DFT results

- TaWS4 in No. 187, vanadium on the W site, 1 of 4 replaced: r2SCAN+D3(BJ) lattice parameter a 3.252 Å, c lattice constant 12.21 Å, ⟨d⟩ from the doped site to its 6 NNs 2.376 Å, atomic volume change ΔΩ/Ω_0 -0.181 %
- LaHBr2 in No. 194, 2D form, 1-layer slab: HSE06+D3 (remark: doubtful: two programs disagree under rev-vdW-DF2) calculated minimum direct band gap 5.362 eV
- Sc3InGa2N6 in No. 38, neutral Ga monovacancy (V_Ga) (site 2 of 2), 24 atoms/cell: PBEsol calculated largest gap near E_F 0.894 eV, calculated HOMO-LUMO gap 0.000 eV
- Fe3CoPd2Ni6 in No. 6: r²SCAN lattice parameter a 5.118 Å, unit-cell edge length b 3.568 Å, c lattice constant 8.066 Å
- Rh2AgZn3 in No. 65, (010) surface plane, 12.7 Å thin film: PBEsol surface energy σ 1.9 J m-2
- Ge4SSe3 in P21, I substituting for Se (site 1 of 3), 1 in 12: GAM (remark: doubtful: it includes the strain energy of another functional's geometry) substitutional energy 1.2 eV
- Zr2N in P-3m1, neutral H interstitial, 27-atom cell: r²SCAN density of states N(E) averaged over approximately E_F ± 0.4 eV 0.662 states/eV per atom
- Mo (molybdenum) in No. 229: LDA density of states N(E) averaged over approximately E_F ± 0.4 eV 0.701 states/eV per atom